a-TiO$_2$, one triplet O2 molecule
functional: r²SCAN on r²SCAN+rVV10 geometries
remark: not checked against measurements; a learned potential made the glass; the search can miss sites where the gas takes an electron or reacts
E$_{sol}$ (most stable site, vs. free gas, < 0 if bound, median of 5 cells): 1.10 eV

Si$_{30}$B$_8$O$_{72}$ glass (a borosilicate with cation ratio B:Si = 4:15), one HF molecule
functional: r²SCAN on r²SCAN+rVV10 geometries
remark: not checked against measurements; the glass is a bond-switching model
E$_{sol}$ (most stable site, vs. free gas, < 0 if bound, median of 5 cells): -0.44 eV